Calculations on tricarbonyl(trimethylenemethane)ruthenium adsorbed on a full inhibitor layer of 1,3-diisopropylimidazol-2-ylidene (bound by IiPr → C9H15N2* + ½ H2; 1.9 per nm²) on bare (0001) face of ruthenium (1.57 nm² cell) with rev-vdW-DF2//r²SCAN+rVV10 (remark: not checked against measurements) yield an energy of molecular adsorption, with negative values meaning bound of -0.38 eV.

With rev-vdW-DF2//r²SCAN+rVV10, we obtain for (tert-butylimido)tris(dimethylamido)tantalum adsorbed on a full inhibitor layer of (dimethylamino)trimethylsilane (bound by SiMe3(NMe2) + H* → SiC3H9* + C2H7N; 2.8 per nm²), less one molecule per cell, on a-SiO2 (4.1 OH/nm²) (1.45 nm² cell) (remark: not checked against measurements; one patch of a glass that a learned potential made; the slab has a lower form) an energy of molecular adsorption, with negative values meaning bound of -0.69 eV.

With optB88-vdW//r²SCAN+rVV10, we obtain for HfCl4 adsorbed on a full inhibitor layer of octylphosphonic acid (bound by OctPO3H2 + OH* → PC8H17O3* + H* + H2O; 5.0 per nm²), less one molecule per cell, on a-HfO2 (6.7 OH/nm²) (1.19 nm² cell) (remark: not checked against measurements; includes a rearrangement of the surface; one patch of a glass that a learned potential made; the reference layer relaxed to a lower form) an energy of molecular adsorption, with negative values meaning bound of -1.49 eV.

Calculations on bis(ethylcyclopentadienyl)ruthenium adsorbed on a full inhibitor layer of 1,3-diisopropylimidazol-2-ylidene (bound by IiPr → IiPr*; 1.3 per nm²) on bare (111) face of copper (1.48 nm² cell) with rev-vdW-DF2//r²SCAN+rVV10 (remark: not checked against measurements) yield an energy of molecular adsorption, with negative values meaning bound of -0.68 eV.

Calculations on MoO2Cl2 adsorbed on a full inhibitor layer of 1,2-ethanedithiol (bound by ethanedithiol → C2H5S2* + ½ H2; 3.4 per nm²), less one molecule per cell, on pristine (100) surface of TiN (1.78 nm² cell) with r²SCAN+rVV10 (remark: not checked against measurements; the reference layer relaxed to a lower form) yield an energy of molecular adsorption, with negative values meaning bound of -3.37 eV.

Calculations on tetrakis(dimethylamido)zirconium adsorbed on a full inhibitor layer of butanethiol (bound by BuSH → C4H9S* + ½ H2; 6.1 per nm²), less one molecule per cell, on bare (110) face of tungsten (1.48 nm² cell) with optB88-vdW//r²SCAN+rVV10 (remark: not checked against measurements; the reference layer relaxed to a lower form) yield an energy of molecular adsorption, with negative values meaning bound of -0.90 eV.